First-principles data

Crystal & System & Theory & Remark & Result \\
\hline
bilayer of BiTeCl (Cl-Bi-Te from the bottom) on BiTeCl (Te-Bi-Cl from the bottom) in AbC CbA stacking & sites lettered from the bottom, anions in capitals & DFT-LDA & not checked against measurements & relative energy ΔE (reference: AbC AcB stacking) 73.57 meV per unit cell; vdW gap d$_{vdW}$ (atomic plane to atomic plane) 3.462 angstrom \\
PtSSe on ZrS$_2$ with the S plane at the interface (S-Pt-Se upward), midway between AbC AcB and AbC BaC stacking & sites lettered from the bottom, anions in capitals, strained to a common lattice & r2SCAN+rVV10 & not checked against measurements & relative energy ΔE (reference: AbC AcB stacking) 20.36 meV per unit cell; vdW gap d$_{vdW}$ (atomic plane to atomic plane) 3.097 angstrom; electrostatic potential step Δφ across the slab (vacuum above minus below) 675.8 mV \\